PBEsol on r2SCAN geometries gives K_Ru in a-Ru37Ta37N26 (mean over sites) (remark: not checked against measurements; a learned potential made the glass; only 2 sites gave a value) a site-substitution energy against elemental bulk K and Ru of 4.57 eV.
PBEsol on rescaled r2SCAN geometries predicts that a freestanding [2-1-10]-oriented nanowire, 1.86 nm in diameter, of WC in P-6m2, hexagonal (76 atoms per repeat, as W38C38, 300 K, current along the wire) (remark: not checked against measurements) has a ballistic Landauer conductance of 17.0 G₀, a Sharvin conductance per unit area of 0.487 ×10¹⁵ S/m², a (G_bal/A)/(G_bal/A)_bulk of 1.60, a conductivity ratio σ/σ_bulk assuming equal, constant relaxation times of 1.02 and a ratio of majority-spin to total ballistic conductance of 52 %.
LAK on r2SCAN geometries predicts that a Ga atom (bonded to 5 O at 1.83 to 2.08 Å) in amorphous 4:1:1 indium-gallium-zinc oxide (defect-free, quenched sample 5) (remark: such values missed their lab check; a learned potential made the glass) has a nuclear quadrupole coupling constant C_Q of ⁷¹Ga of 15.7 MHz.
PBEsol on r2SCAN geometries predicts that B on W's site in amorphous W4N (mean over sites) (remark: not checked against measurements; a learned potential made the glass) has a site-substitution energy against elemental bulk B and W of 0.66 eV.
PBEsol on r2SCAN geometries predicts that In_i in amorphous Ti42Si8N50 (relaxed from the largest voids, mean over sites) (remark: the same calculation in r2SCAN missed its lab check; a learned potential made the glass; single hops understate the barrier to diffusion) has a lowest hopping barrier (single jump) of 2.24 eV and a solution energy at the saddle point of the lowest-barrier hop, relative to bulk In of 3.03 eV.
G0W0@ωB97X-D3(BJ)//ωB97X-D3(BJ) predicts that gaseous IrO2H (name: hydridodioxoiridium) (remark: not checked against measurements) has a binding energy of occupied level 7 counted down from the HOMO, degenerate levels counted once of 15.8 eV, a binding energy of occupied level 8 counted down from the HOMO, degenerate levels counted once of 16.3 eV, a binding energy of occupied level 9 counted down from the HOMO, degenerate levels counted once of 17.0 eV, a binding energy of occupied level 10 counted down from the HOMO, degenerate levels counted once of 29.3 eV and a binding energy of occupied level 11 counted down from the HOMO, degenerate levels counted once of 31.2 eV.
HSE06 on r2SCAN+rVV10 geometries predicts that tetragonal (P42/nmc) Hf0.5Zr0.5O2 with Ga on 12.5% of the cation sites and compensating vacancies on 3.12% of the O sites (clamped to the polar phase's (111) plane at -2% biaxial strain, in its own lowest orientation, one quasi-random Hf14Zr14Ga4O62 cell) (remark: the same calculation in r2SCAN+rVV10 missed its lab check; the monoclinic phase is strongly distorted; the tetragonal cell is distorted, and is tetragonal only on average) has a relative energy ΔE (vs. monoclinic film) of -9.6 meV per formula unit.
r2SCAN meta-GGA predicts that InAs in F-43m, cubic (in shear on (110) along [1-10], other stresses relaxed) has an interatomic distance of the most elongated In-As neighbor pair at 17.5% applied shear strain of 2.656 Å, an interatomic distance of the most elongated In-As neighbor pair at 21% applied shear strain of 2.661 Å, an interatomic distance of the most elongated In-As neighbor pair at 24.5% applied shear strain of 2.665 Å, an interatomic distance of the most elongated In-As neighbor pair at 28% applied shear strain of 2.671 Å, an interatomic distance of the most elongated In-As neighbor pair at 31.5% applied shear strain of 2.676 Å and an interatomic distance of the most elongated In-As neighbor pair at 35% applied shear strain of 2.682 Å.
PBEsol ΔSCF on HSE06 geometries gives a Hf atom (bonded to 1 H at 1.86 Å and 6 O at 2.00 to 2.52 Å; bonded to the added H; 0.9 Å into the amorphous SiO2 from the SiO2/Hf0.5Zr0.5O2 interface nearest the channel's lower face) at interstitial H (charge -1; 1.8 Å into the amorphous SiO2 from the SiO2/Hf0.5Zr0.5O2 interface nearest the channel's lower face) in a stack of Si(001)/SiO2/Hf0.5Zr0.5O2 stack (remark: atoms' shifts narrowly missed their lab check; one small model of the interface; without the defect, a final state kept from drawing electrons into an empty level; a final state kept from drawing electrons into an empty level; the frozen core made Hf's shifts 21% too large in test molecules) a ΔE_B(Hf 4f) relative to the same atom in the defect-free system of -1.02 eV, an initial-state part of the defect-induced Hf 4f BE shift (same atom, with vs. without the defect) of -0.95 eV and a final-state (screening) contribution to the Hf 4f binding energy shift relative to the same atom in the defect-free structure of -0.07 eV.
HSE06 hybrid DFT gives Os_Si in β-Si3N4 (charge -1, spin 1/2, about Cs symmetry, nucleus: Si with 4 N at 1.66 to 1.75 Å, 3.09 Å from the atom with the most spin, mean of 2 alike) (remark: the isotropic part lacks core polarization) a ²⁹Si isotropic hyperfine coupling constant of -33.7 MHz and a ²⁹Si dipolar hyperfine coupling T (A∥ = a_iso + 2T) of -1.81 MHz.
r2SCAN+rVV10 predicts that the reaction NH3 → NH2* + H* (dissociative adsorption) on clean anatase (101) face of TiO2 (1.16 nm² cell) has a ZPVE correction to ΔE‡ referenced to the adsorbed reactants of -0.12 eV, a zero-point energy correction to the transition-state energy relative to the separated reactants of -0.02 eV, a ZPE contribution to the adsorption energy of the intact reactant of 0.10 eV and a zero-point correction to the reaction energy from the separated reactants to the product of 0.00 eV.
r2SCAN meta-GGA predicts that an ordered substitutional alloy with Bi occupying 1/8 of the As sites in GaAs in F-43m, cubic (neutral Ga8As7Bi cell of symmetry F-43m, in tension along [111], other stresses relaxed) has a tensile stress (true) at 15% extension of 11.4 GPa, a tensile stress (true) at 16.2% extension of 11.3 GPa and a tensile stress (true) at 17.5% extension of 10.3 GPa.
LAK on r2SCAN geometries gives an O atom (bonded to 1 Ga and 3 Zn; 3.43 Å from the defect) at interstitial H (charge +1; as a hydroxyl; nearest metals Zn at 2.4 Å, Zn at 2.5 Å, Zn at 2.6 Å, Zn at 2.8 Å and Zn at 2.8 Å) in amorphous gallium zinc oxide with an atomic Ga:Zn ratio of 1:5 (remark: such values missed their lab check; a learned potential made the glass) an electric quadrupole coupling constant C_Q of the O-17 nucleus of -3.74 MHz.
r2SCAN+rVV10//rev-vdW-DF2 gives the reaction Rh(acac)(cod)* → Rh(cyclo[CH2CH2CHCHCH2CHCHCH])(acac)* + H* on Rh(211) precovered with 7.3 CO per nm² (1.78 nm² cell, acac: acetylacetonate, cod: 1,5-cyclooctadiene) (remark: the same calculation in rev-vdW-DF2 missed its lab check on clean surfaces' barriers; any barrier to entering the layer is left out; the slab's lower magnetic state isn't used) a transition-state energy referenced to the vapour-phase reactant of -1.39 eV.
r2SCAN meta-GGA predicts that diffusion of the pair of substitutional Ti and a vacancy on Si sites along the (211) twin boundary in C11b MoSi2 (remark: not checked against measurements) has an energy of the defect at the boundary minus that of the same defect in bulk MoSi2 of -2.14 eV.
HSE06 on r2SCAN geometries predicts that a Zn atom (neighbours O at 1.93, 1.97 and 2.04 Å; H at 1.71 Å; nearest metal Zn at 2.93 Å; 1.71 Å from the defect) at an O vacancy holding one H (charge -1; as H on metal; the missing O was bonded to 4 Zn; nearest metals Zn at 1.8 Å, Zn at 1.9 Å, Zn at 2.1 Å, Zn at 2.1 Å and Ga at 3.5 Å) in amorphous 5:1:6 indium-gallium-zinc oxide (remark: such values missed their lab check; a learned potential made the glass; it may ionize in a larger cell; metals trap two of the electrons, and in HSE06 such forms are almost never as stable as charge +1) has a nuclear quadrupole coupling constant C_Q of ⁶⁷Zn of -11.7 MHz and a η_Q of 0.76.
PW6B95-D3(BJ)//ωB97X-D3(BJ) predicts that the gas-phase ligand exchange Rh(C2H4)2(acac) + SiH3N(CH3)2 → Rh(N(CH3)2)(C2H4)2 + SiH3OC(CH3)(CHC(CH3)(O)) (acac: acetylacetonate) (remark: not checked against measurements) has a H(products) − H(reactants) at 298 K of 150.0 kJ/mol.
r2SCAN on HSE06 geometries predicts that a nearest-neighbor Be_Ga–F_i pair in wurtzite GaN (charge -1, spin 1/2, about Cs symmetry, nucleus: N with 4 Ga at 1.92 to 1.97 Å, 2.75 Å from the atom with the most spin, mean of 2 alike) (remark: in a test radical the isotropic part was over 25% off the all-electron value) has a ¹⁴N isotropic hyperfine coupling constant of 2.96 MHz and an axial part b of the ¹⁴N hyperfine interaction (A∥ = a_iso + 2b) of 1.25 MHz.
harmonic transition-state theory on optB88-vdW//rev-vdW-DF2 predicts that the reaction Sc(acac)3* + H* → Sc(acac)2* + Hacac* on Sc/Si-terminated ScSi(010) (axes c < a < b) (Hacac: acetylacetone (enol), acac: acetylacetonate) (remark: the same calculation in rev-vdW-DF2 missed its lab check on barriers) has a log10 k_fwd (s⁻¹ per site, unit coverages) at 200 °C of -16.3, a log10 k_fwd (s⁻¹ per site, unit coverages) at 300 °C of -11.1, a log10 k_fwd (s⁻¹ per site, unit coverages) at 400 °C of -7.4 and a log10(k_rev/s⁻¹) at 300 °C, per site at unit coverages of -8.8.
r2SCAN meta-GGA gives a nearest-neighbor Si_Al–H_i pair in rhombohedral perovskite LaAlO3 (in its lowest form at each charge) (remark: rough, as the host's stress is far from linear; not checked against measurements) a lowest principal elastic dipole moment at charge 0 (positive sign: defect expands the lattice) of -6.9 eV, an intermediate eigenvalue of the elastic dipole tensor in charge state 0 (positive for lattice expansion) of 1.5 eV and a P_1 in the 0 charge state (elastic dipole principal values ordered P_1 ≥ P_2 ≥ P_3, positive for dilatation of the crystal) of 18.2 eV.
r2SCAN+rVV10 gives a Si atom (bonded to 3 Cl and Si) of intact adsorbed Si2Cl6 on hydroxylated (-111) surface of monoclinic ZrO2 with 4.5 bridging OH groups per nm² (coverage 0.75 per nm²) (remark: partly dissociated, with a bond stretched by over 18%; a bond of the surface opens) a shortest Si-Cl bond distance of 2.04 Å, a maximum Si–Cl bond length of 2.10 Å, a bond length d(Si-Si) of 2.39 Å and a z coordinate relative to the highest non-hydrogen atom of the slab without adsorbate of 3.4 Å.
r2SCAN meta-GGA predicts that a pair of substitutional Ru and S atoms on the Mo sublattice of Mo in Im-3m, cubic (108-site supercell, 3.00 Å apart, on lattice sites 2.73 Å apart, sharing no host neighbours) has a nearest S–Mo separation of 2.50 Å and an off-centre shift of sulfur relative to its lattice site of 0.23 Å.
RPBE//rev-vdW-DF2 predicts that AlCl2F* → AlCl2* + F* on the Al-terminated NiAl(100) surface (remark: this method puts whole depositions too far uphill) has a reaction energy E_rxn, non-interacting separate adsorbates of 0.02 eV.
r2SCAN+rVV10//rev-vdW-DF2 gives the dissociation of adsorbed SiHCl3 into adsorbed SiHCl2 and Cl on Br-covered, Si-terminated tetragonal WSi2(112) (6.4 Br nm⁻²) (1.24 nm² cell) (remark: the same calculation in rev-vdW-DF2 missed its lab check on clean surfaces' barriers; the surface itself rearranges; the layer rearranges into a higher form than its reference, and a lower one may exist; the layer has a lower arrangement that the search missed; the barrier may be too high, as the path starts above the reactants' lowest state) a reverse E_a relative to isolated adsorbed products of 1.94 eV.